DFT results

Q: What does optB88-vdW on rev-vdW-DF2 geometries give for an ordered monolayer of the carboxylic acid C7HF5O2 (R-COOH → RCOO* + ½ H2, R = pentafluorophenyl) on clean RuAl(110) (remark: this kind of calculation missed its lab check; r2SCAN+rVV10's magnetism here may be an artefact)?
A: The grafting density σ with minimum energy per molecule (σ = 2.66, 3.19 or 3.99) is 3.99 molecules/nm².

Task: estimate the RPBE//rev-vdW-DF2 result for CH₃CH₂I(ads) → CH₃CHI(ads) + H(ads) on Ru(0001) at an O precoverage of 9.8 nm⁻² (supercell area of 1.02 nm²) (remark: the layer rearranges into a higher form than its reference, and a lower one may exist; any barrier to entering the layer is left out).
Answer: transition-state energy relative to the gas-phase reactant 1.67 eV